Simulation summary

According to PBEsol, GaVSe4 in Pnc2 has a V/N of 20.2 Å3/atom.
At the MN15-L level, monoclinic Li4CdN2 in C2/m (under biaxial strain of +1.2% in the (0001) plane) shows a median energy of optical excitations of 3.884 eV.
At the r2SCAN level, trigonal CoAuCuBi3 in P-3m1 (under biaxial strain of -2.4% in the (11-20) plane) shows a strain component in the direction normal to (11-20) of 2.820 %.
At the TASK level, trigonal CsTlMg2Sb2 in P-3m1 shows a theoretical smallest valence-to-conduction band gap at the same k-point of 1.647 eV.
According to MVS, trigonal Ga5Al3Te3Se5 in P3m1 (at 0.5 gigapascals) has a hole effective mass (harmonic mean over directions) of 0.404 m₀.
According to M06-HF, trigonal InGa2TeSe2 in P3m1 has a theoretical smallest valence-to-conduction band gap at the same k-point of 5.523 eV.
According to PBEsol, orthorhombic Pd3CoPtNi7 in Pmm2 (in the Fe3CoPtNi7 lattice) has an electronic DOS in a window of about ±0.4 eV centered on the Fermi energy of 1.331 states/eV per atom, a spin polarisation in the vicinity of the Fermi level of -57.21 % and a highest spin moment of any atom of 1.803 μB.
According to PBEsol, tetragonal Hf3Mn2Pd in P4/mmm (+2% (110) biaxial strain, out-of-plane dimension fixed) has an electronic DOS in a window of about ±0.2 eV centered on the Fermi energy of 0.629 states/eV per atom, an E_strain of 14.74 meV per atom and a half-trace of the in-plane stress tensor (compression negative) of 7.098 GPa.
At the SevenNet-l3i5 (machine-learned potential) level, rhombohedral BaOsF6 in R-3m (at 10 gigapascals) shows a V/N of 13.5 Å3/atom.
At the BEEF-vdW level, orthorhombic CoCd2 in Fddd (remark: doubtful: it includes the strain energy of another functional's geometry) shows a formation enthalpy of 0.19 eV per atom.
At the r2SCAN+rVV10 level, tetragonal Sr2TcO4 in I4/mmm (remark: doubtful: it includes the strain energy of another functional's geometry) shows a formation enthalpy of -2.62 eV per atom.
At the r2SCAN level, Ta2Si in I4/mcm (+1.6% uniaxial strain along [100], other dimensions held) shows an average nearest-neighbor distance of 2.604 angstrom, a shortest Ta–neighbor distance in the first coordination shell of 2.645 angstrom and a longest Ta bond length in the first coordination shell of 3.316 angstrom.
At the vdW-DF3-opt1 level, monoclinic HfZr2STe5 in Cm (under biaxial strain of -1% in the (001) plane) shows an electronic DOS in a window of about ±0.2 eV centered on the Fermi energy of 0.239 states/eV per atom.
According to r2SCAN, tetragonal Cu2CoAl2 in I4/mmm has a V/N of 12.8 Å3/atom.
At the MACE-MPA-0 (machine-learned potential) level, monoclinic Pb3Sn2ZnTe6 in C2/m shows a wavenumber of the lowest-lying optical phonon at the Brillouin zone centre (negative if imaginary) of -73.22 1/cm.
At the PET-OMat-S (machine-learned potential) level, cubic CoAu7 in Fm-3m (remark: not the ground state) shows a G_Hill of 16.12 GPa, a polycrystalline Young's modulus (Hill) of 46.52 GPa, a C11 of 146.3 GPa, a C12 of 131.1 GPa, a C44 of 26.48 GPa and a Poisson's ratio (Voigt–Reuss–Hill average) of 0.443.